compound & space group & method & remark & result \\
\hline
germanium/Si0.625Ge0.25Sn0.125 interface, (001) orientation, at the in-plane lattice constant of Si0.5Ge0.5 & - & HSE06 + spin-orbit coupling & - & conduction band step from Ge to Si0.625Ge0.25Sn0.125 -0.297 eV; valence band step from Si0.625Ge0.25Sn0.125 to Ge 0.333 eV; calculated band gap Eg of Ge 0.681 eV; calculated band gap Eg of Si0.625Ge0.25Sn0.125 0.717 eV \\
film of niobium arsenide (101) [I41md] on tantalum hemicarbide (0001) [P-3m1] & - & r2SCAN+rVV10 & - & work of separation W_sep 4.15 J/m²; shortest interatomic distance across the interface 2.45 angstrom; work function of NbAs minus that of Ta2C -0.520 eV \\
La2MgNi16 & R3m & DFT (r2SCAN) & - & density ρ 8.36 g/cm^3; energy above the convex hull of competing phases 30 meV/atom; crystal binding energy relative to isolated atoms 4.57 eV per atom; electronic density of states at the Fermi level N(EF) 1.03 per eV per atom \\
film of Ti2AlC(0001) [P63/mmc] on NaMgAs(001) [P4/nmm] & - & r2SCAN+rVV10 & this method failed a lab check: work of separation & work of separation W_sep 0.601 J/m² \\